Simulation summary

formula; space group; system; functional; remark; highest Γ-point phonon frequency [cm-1]
SnFe2Mn; Fm-3m; -; PBEsol; "not the ground state; without LO-TO splitting"; 261
MgZn4Se2Te3; R3m; +2% uniaxial strain along [1-100]; HSE12; without LO-TO splitting; 302